Calculated properties

According to PBEsol on r²SCAN+rVV10 geometries, an unsupported (100) nanosheet comprising 6 cationic layers of orthorhombic Pbcn-ZrO2 (Miller indices referred to a 5.0 × 5.6 × 5.2 Å cell, 1 HF adsorbed per 29 Å² surface cell on each side) (remark: not checked against measurements; the Pbcn crystal isn't quite a minimum; sensitive to the arrangement of H) has a magnitude of the difference between its faces' vacuum levels of 0.00 eV. According to PBEsol on r²SCAN+rVV10 geometries, a free-standing (100) film of 6 cation layers cut from rutile (P42/mnm) GeO2 (2×2 cell, with 3 HF taken up on each face per 51 Å² cell) (remark: not checked against measurements; sensitive to the arrangement of H) has a magnitude of the difference between its faces' vacuum levels of 0.52 eV.